Calculated properties

At the DFT-r2SCAN level, an O atom (bonded to 2 In, 1 Ga and 1 Zn; 3.20 Å from the defect) at an O vacancy with one H 3.5 Å away (charge -1; as H on metal; the missing O was bonded to 1 Ga and 3 Zn; the metals nearest to the vacant site are Zn at 1.5 Å, Ga at 1.7 Å, Zn at 2.0 Å, In at 3.3 Å and Ga at 3.5 Å) in amorphous In-Ga-Zn-O (In:Ga:Zn = 3:2:1) (remark: not checked against measurements; a learned potential made the glass; metals trap two of the electrons, and in HSE06 such forms are almost never as stable as charge +1; without the cell's charged background, about 0.2 eV higher per unit of positive charge; with the core hole its sign may differ) shows an initial-state O 1s binding-energy shift (relative to its element's mean in the defect-free film) of 0.52 eV and an initial-state O 1s binding-energy shift (relative to the same atom without the defect) of -0.10 eV.